[r2SCAN+rVV10] a-Si26Zr7.3O66.7 (remark: a learned potential made the glass): harmonic heat capacity (500 K) = 0.813 J/(g K), harmonic heat capacity (600 K) = 0.862 J/(g K)
[r2SCAN+rVV10] a-Ta18.8Ti8La4O69.1 (remark: a learned potential made the glass): harmonic heat capacity (500 K) = 0.404 J/(g K), harmonic heat capacity (600 K) = 0.418 J/(g K)
[r2SCAN+rVV10] a-Ta23.7Al3.6Nb2.4O70.4 (remark: a learned potential made the glass): harmonic heat capacity (500 K) = 0.380 J/(g K), harmonic heat capacity (600 K) = 0.395 J/(g K)
[r2SCAN+rVV10] amorphous Sb20As13Se56S11 (remark: a learned potential made the glass): harmonic heat capacity (100 K) = 0.218 J/(g K), harmonic heat capacity (150 K) = 0.257 J/(g K), harmonic heat capacity (200 K) = 0.275 J/(g K), harmonic heat capacity (250 K) = 0.285 J/(g K), harmonic heat capacity (300 K) = 0.291 J/(g K), harmonic heat capacity (400 K) = 0.297 J/(g K)
[r2SCAN+rVV10] amorphous Bi66Nb34 oxide (remark: a learned potential made the glass): harmonic heat capacity (500 K) = 0.325 J/(g K), harmonic heat capacity (600 K) = 0.334 J/(g K)
[DFT-r2SCAN] iron-titanium-phosphorus metallic glass (74 at.% Fe, 10 at.% Ti and 16 at.% P) (remark: a learned potential made the glass): harmonic heat capacity (100 K) = 0.251 J/(g K), harmonic heat capacity (150 K) = 0.346 J/(g K), harmonic heat capacity (200 K) = 0.397 J/(g K), harmonic heat capacity (250 K) = 0.426 J/(g K), harmonic heat capacity (300 K) = 0.443 J/(g K), harmonic heat capacity (400 K) = 0.462 J/(g K)
[r2SCAN+rVV10] amorphous Sb35Ge7S50Se8 (remark: a learned potential made the glass): harmonic heat capacity (100 K) = 0.223 J/(g K), harmonic heat capacity (150 K) = 0.275 J/(g K), harmonic heat capacity (200 K) = 0.303 J/(g K), harmonic heat capacity (250 K) = 0.320 J/(g K), harmonic heat capacity (300 K) = 0.330 J/(g K), harmonic heat capacity (400 K) = 0.341 J/(g K)
[r2SCAN+rVV10] amorphous germanium-antimony-selenium (14 at.% Ge, 33 at.% Sb and 53 at.% Se) (remark: a learned potential made the glass): harmonic heat capacity (500 K) = 0.266 J/(g K), harmonic heat capacity (600 K) = 0.268 J/(g K)
[r2SCAN+rVV10] a-La14.7Ti11.4Hf9.7O64.2 (remark: a learned potential made the glass): harmonic heat capacity (500 K) = 0.422 J/(g K), harmonic heat capacity (600 K) = 0.434 J/(g K)
[r2SCAN+rVV10] amorphous La61Al39 oxide (remark: a learned potential made the glass): harmonic heat capacity (100 K) = 0.184 J/(g K), harmonic heat capacity (150 K) = 0.266 J/(g K), harmonic heat capacity (200 K) = 0.327 J/(g K), harmonic heat capacity (250 K) = 0.371 J/(g K), harmonic heat capacity (300 K) = 0.404 J/(g K), harmonic heat capacity (400 K) = 0.446 J/(g K)
[r2SCAN+rVV10] a-Si39.3B3.4O4.6N52.7 (remark: a learned potential made the glass): harmonic heat capacity (500 K) = 0.970 J/(g K), harmonic heat capacity (600 K) = 1.05 J/(g K)
[r2SCAN+rVV10] amorphous antimony-tellurium-selenium (42 at.% Sb, 23 at.% Te and 35 at.% Se) (remark: a learned potential made the glass): harmonic heat capacity (100 K) = 0.186 J/(g K), harmonic heat capacity (150 K) = 0.208 J/(g K), harmonic heat capacity (200 K) = 0.217 J/(g K), harmonic heat capacity (250 K) = 0.222 J/(g K), harmonic heat capacity (300 K) = 0.224 J/(g K), harmonic heat capacity (400 K) = 0.227 J/(g K)
[r2SCAN+rVV10] a-IGO (In:Ga = 52:48) (remark: a learned potential made the glass): harmonic heat capacity (500 K) = 0.479 J/(g K), harmonic heat capacity (600 K) = 0.494 J/(g K)
[DFT-r2SCAN] amorphous tungsten-nickel-nitrogen (49 at.% W, 30 at.% Ni and 21 at.% N) (remark: a learned potential made the glass): harmonic heat capacity (100 K) = 0.120 J/(g K), harmonic heat capacity (150 K) = 0.154 J/(g K), harmonic heat capacity (200 K) = 0.174 J/(g K), harmonic heat capacity (250 K) = 0.187 J/(g K), harmonic heat capacity (300 K) = 0.196 J/(g K), harmonic heat capacity (400 K) = 0.207 J/(g K)
[r2SCAN+rVV10] amorphous tin-germanium-selenium (15 at.% Sn, 12 at.% Ge and 73 at.% Se) (remark: a learned potential made the glass): harmonic heat capacity (500 K) = 0.291 J/(g K), harmonic heat capacity (600 K) = 0.293 J/(g K)
[r2SCAN+rVV10] a-Hf32.8Lu6.7O30.3N30.3 (remark: a learned potential made the glass): harmonic heat capacity (100 K) = 0.109 J/(g K), harmonic heat capacity (150 K) = 0.155 J/(g K), harmonic heat capacity (200 K) = 0.192 J/(g K), harmonic heat capacity (250 K) = 0.220 J/(g K), harmonic heat capacity (300 K) = 0.240 J/(g K), harmonic heat capacity (400 K) = 0.266 J/(g K)
[DFT-r2SCAN] iron-zirconium-boron metallic glass (74 at.% Fe, 10 at.% Zr and 16 at.% B) (remark: a learned potential made the glass): harmonic heat capacity (500 K) = 0.455 J/(g K), harmonic heat capacity (600 K) = 0.461 J/(g K)
[r2SCAN+rVV10] amorphous germanium-arsenic-tellurium-sulfur (30 at.% Ge, 7 at.% As, 28 at.% Te and 35 at.% S) (remark: a learned potential made the glass): harmonic heat capacity (100 K) = 0.212 J/(g K), harmonic heat capacity (150 K) = 0.260 J/(g K), harmonic heat capacity (200 K) = 0.287 J/(g K), harmonic heat capacity (250 K) = 0.302 J/(g K), harmonic heat capacity (300 K) = 0.312 J/(g K), harmonic heat capacity (400 K) = 0.322 J/(g K)
[r2SCAN+rVV10] amorphous arsenic-antimony-tellurium-selenium (30 at.% As, 24 at.% Sb, 26 at.% Te and 20 at.% Se) (remark: a learned potential made the glass): harmonic heat capacity (500 K) = 0.245 J/(g K), harmonic heat capacity (600 K) = 0.246 J/(g K)
[r2SCAN+rVV10] amorphous Hf38Zr29La21Mg12 oxide (remark: a learned potential made the glass): harmonic heat capacity (100 K) = 0.146 J/(g K), harmonic heat capacity (150 K) = 0.220 J/(g K), harmonic heat capacity (200 K) = 0.276 J/(g K), harmonic heat capacity (250 K) = 0.318 J/(g K), harmonic heat capacity (300 K) = 0.347 J/(g K), harmonic heat capacity (400 K) = 0.384 J/(g K)
[r2SCAN+rVV10] amorphous Hf79Zr11Lu10 oxide (remark: a learned potential made the glass): harmonic heat capacity (100 K) = 0.120 J/(g K), harmonic heat capacity (150 K) = 0.177 J/(g K), harmonic heat capacity (200 K) = 0.223 J/(g K), harmonic heat capacity (250 K) = 0.256 J/(g K), harmonic heat capacity (300 K) = 0.281 J/(g K), harmonic heat capacity (400 K) = 0.312 J/(g K)
[r2SCAN+rVV10] a-Ba8.8O60.9Bi17.1Si13.2 (remark: a learned potential made the glass): harmonic heat capacity (100 K) = 0.161 J/(g K), harmonic heat capacity (150 K) = 0.214 J/(g K), harmonic heat capacity (200 K) = 0.254 J/(g K), harmonic heat capacity (250 K) = 0.284 J/(g K), harmonic heat capacity (300 K) = 0.307 J/(g K), harmonic heat capacity (400 K) = 0.339 J/(g K)
[r2SCAN+rVV10] a-Zr13.5La13.2Hf9.9O57.1N6.3 (remark: a learned potential made the glass): harmonic heat capacity (500 K) = 0.389 J/(g K), harmonic heat capacity (600 K) = 0.400 J/(g K)
[r2SCAN+rVV10] a-Si0.554N0.446:H (35 at.% H, ρ = 2.274 g/cm³) (remark: a learned potential made the glass): harmonic heat capacity (100 K) = 0.234 J/(g K), harmonic heat capacity (150 K) = 0.399 J/(g K), harmonic heat capacity (200 K) = 0.557 J/(g K), harmonic heat capacity (250 K) = 0.703 J/(g K), harmonic heat capacity (300 K) = 0.832 J/(g K), harmonic heat capacity (400 K) = 1.03 J/(g K)